First-principles data

r²SCAN with HSE06 band edges predicts that Cl substituting for O (Cl_O) in AlVO4 (P-1) (2i position, fractional coordinates 0.48, 0.38, 0.29) (remark: further charges may be stable) has a lower bound on the electron–phonon coupling strength (Huang–Rhys S) for hole capture at defect charge 0 of 12.4. r²SCAN+rVV10 with HSE06 band edges gives the H interstitial (H_i) in V2O5 (Cmcm) (remark: further charges may be stable) a lower bound on the electron–phonon coupling strength (Huang–Rhys S) for hole capture at defect charge 0 of 6.1.